Simulation summary

We ran DFT-r2SCAN on a neutral Sb vacancy in N2 S1 Sb1 Ti4 [P-6m2, No. 187] (32-atom cell) and found that its mean outward shift of the defect site's first shell of neighbours is 0.011 Å and its largest shift of a host atom is 0.029 Å.
We ran DFT-r2SCAN on a neutral In vacancy in InAl3P4 [Cm] (48-atom cell) and found that its mean outward shift of the defect site's first shell of neighbours is -0.162 Å and its largest shift of a host atom is 0.332 Å.
When a neutral In vacancy (site 2 of 5) in In5AlN3As3 [Cm] (36-atom cell) is calculated with DFT-r2SCAN (remark: doubtful: the result may have an error that comes from the set-up or the analysis), the mean outward shift of the defect site's first shell of neighbours is 0.690 Å.
We ran DFT-r2SCAN on a neutral Ba vacancy in Au3 Ba2 [R-3m, No. 166] (35-atom cell) and found that its mean outward shift of the defect site's first shell of neighbours is 0.041 Å and its largest shift of a host atom is 0.121 Å.
We ran DFT-r2SCAN on a neutral Zn-on-Cd antisite defect in Cd1 Se4 Zn3 [Pmm2, No. 25] (32-atom cell) and found that its mean outward shift of the defect site's first shell of neighbours is -0.153 Å and its largest shift of a host atom is 0.161 Å.
When a neutral Ir-on-Co antisite defect in Co1 Ir2 Rh9 [P4/mmm, No. 123] (48-atom cell) is calculated with DFT-r2SCAN (remark: not the ground state), the mean outward shift of the defect site's first shell of neighbours is 0.012 Å and the largest shift of a host atom is 0.025 Å.
When a neutral Fe-on-Pb antisite defect in Fe1 O6 Pb1 Sr2 [P2$_{1}$/c, No. 14] (40-atom cell) is calculated with DFT-r2SCAN (remark: not the ground state), the mean outward shift of the defect site's first shell of neighbours is -0.272 Å and the largest shift of a host atom is 0.384 Å.
We ran DFT-r2SCAN on a neutral N vacancy in C2 I3 N2 Rb1 [Pmmn, No. 59] (32-atom cell) and found that its mean outward shift of the defect site's first shell of neighbours is -0.792 Å and its largest shift of a host atom is 0.865 Å.
When a neutral Sc-on-Y antisite in YScTe [P4/nmm] (24-atom cell) is calculated with DFT-r2SCAN, the mean outward shift of the defect site's first shell of neighbours is -0.044 Å and the largest shift of a host atom is 0.045 Å.
We ran DFT-PBEsol on a neutral Ge vacancy (site 2 of 4) in C2 Ge4 Si5 Sn1 [P1, No. 1] (24-atom cell) and found that its mean outward shift of the defect site's first shell of neighbours is -0.572 Å and its largest shift of a host atom is 1.937 Å.
We ran DFT-r2SCAN on a neutral P vacancy (3-fold site) in As1 Ca1 P2 [P-1, No. 2] (32-atom cell) and found that its mean outward shift of the defect site's first shell of neighbours is -0.195 Å and its largest shift of a host atom is 0.835 Å.
We ran DFT-r2SCAN on a neutral N vacancy (site 4 of 5) in Zr8C3N5 [Cm] (48-atom cell) and found that its mean outward shift of the defect site's first shell of neighbours is 0.086 Å and its largest shift of a host atom is 0.098 Å.
We ran DFT-r2SCAN on a neutral Ga vacancy (site 1 of 4) in Sc2TiGa9 [P4/mmm] (24-atom cell) and found that its mean outward shift of the defect site's first shell of neighbours is -0.081 Å and its largest shift of a host atom is 0.160 Å.
When a neutral Zr-on-Hf antisite defect (next to 9 Hf and 5 Pd) in Hf3 Pd2 Zr1 [P4mm, No. 99] (24-atom cell) is calculated with DFT-r2SCAN, the mean outward shift of the defect site's first shell of neighbours is 0.011 Å and the largest shift of a host atom is 0.030 Å.
When a neutral Ir vacancy in MgScIrPt [P4mm] (32-atom cell) is calculated with DFT-r2SCAN, the mean outward shift of the defect site's first shell of neighbours is -0.020 Å and the largest shift of a host atom is 0.079 Å.
We ran DFT-r2SCAN on a neutral Pb vacancy (site 1 of 4) in Pb7STe6 [P-1] (28-atom cell) and found that its mean outward shift of the defect site's first shell of neighbours is -0.032 Å and its largest shift of a host atom is 0.233 Å.
When a neutral Lu-on-Sr antisite in SrLu2O4 [Cmcm] (28-atom cell) is calculated with DFT-r2SCAN, the mean outward shift of the defect site's first shell of neighbours is -0.193 Å and the largest shift of a host atom is 0.263 Å.
We ran DFT-r2SCAN on a neutral S vacancy (site 1 of 3) in Pb4Sn2S3Se3 [Pmm2] (24-atom cell) and found that its mean outward shift of the defect site's first shell of neighbours is -0.072 Å and its largest shift of a host atom is 0.394 Å.
We ran DFT-r2SCAN on a neutral As-on-Mo antisite (site 3 of 3) in WMo3P6As2 [Cm] (36-atom cell) and found that its mean outward shift of the defect site's first shell of neighbours is 0.107 Å and its largest shift of a host atom is 0.220 Å.
When a neutral Nb vacancy in ZrNbSb [Pnma] (24-atom cell) is calculated with DFT-r2SCAN, the mean outward shift of the defect site's first shell of neighbours is -0.083 Å and the largest shift of a host atom is 0.150 Å.
We ran DFT-HSE06 on a neutral Ga vacancy in Ga1 O6 Sc3 [Cmc2$_{1}$, No. 36] (40-atom cell) and found that its mean outward shift of the defect site's first shell of neighbours is 0.086 Å and its largest shift of a host atom is 0.262 Å.
We ran DFT-r2SCAN on a neutral Cu vacancy in Ti3Cu2O [P4132] (24-atom cell) and found that its mean outward shift of the defect site's first shell of neighbours is 0.031 Å and its largest shift of a host atom is 0.139 Å.
When a neutral Al vacancy (site 1 of 3) in Al3 Ga5 P8 [Pm, No. 6] (32-atom cell) is calculated with DFT-r2SCAN, the mean outward shift of the defect site's first shell of neighbours is 0.015 Å and the largest shift of a host atom is 0.055 Å.
We ran DFT-r2SCAN on a neutral Mn vacancy (site 3 of 3) in Mn3 O8 Te1 [P2, No. 3] (24-atom cell) and found that its mean outward shift of the defect site's first shell of neighbours is 0.151 Å and its largest shift of a host atom is 0.185 Å.
When a neutral Ta-on-As antisite (5-fold site) in TaAs2 [C2/m] (36-atom cell) is calculated with DFT-r2SCAN, the mean outward shift of the defect site's first shell of neighbours is 0.072 Å and the largest shift of a host atom is 0.195 Å.
When a neutral Sn vacancy in Pb2 S3 Sn2 Te1 [P-1, No. 2] (32-atom cell) is calculated with DFT-r2SCAN, the mean outward shift of the defect site's first shell of neighbours is 0.157 Å and the largest shift of a host atom is 0.411 Å.
We ran DFT-r2SCAN on a neutral Sb-on-P antisite in Al3P2Sb [Imm2] (54-atom cell) and found that its mean outward shift of the defect site's first shell of neighbours is 0.191 Å and its largest shift of a host atom is 0.209 Å.
We ran DFT-r2SCAN on a neutral Ge-on-Ir antisite (6-fold site) in Ti4Ir7Ge6 [Im-3m] (34-atom cell) and found that its mean outward shift of the defect site's first shell of neighbours is 0.040 Å and its largest shift of a host atom is 0.040 Å.
When a neutral Y-on-Sc antisite (site 2 of 3) in YSc5S6 [C2/m] (36-atom cell) is calculated with DFT-r2SCAN, the mean outward shift of the defect site's first shell of neighbours is 0.072 Å and the largest shift of a host atom is 0.080 Å.
We ran DFT-r2SCAN on a neutral V vacancy in Ag2AuVS4 [I-42m] (32-atom cell) and found that its mean outward shift of the defect site's first shell of neighbours is -0.222 Å and its largest shift of a host atom is 0.697 Å.
We ran DFT-PBEsol on a neutral Al vacancy (site 1 of 2) in defect chalcopyrite cadmium thioaluminate (35-atom cell) and found that its mean outward shift of the defect site's first shell of neighbours is -0.517 Å and its largest shift of a host atom is 0.793 Å.
When a neutral Hf vacancy in Hf1 N1 Zr3 [Pm-3m, No. 221] (40-atom cell) is calculated with DFT-r2SCAN, the mean outward shift of the defect site's first shell of neighbours is 0.034 Å and the largest shift of a host atom is 0.040 Å.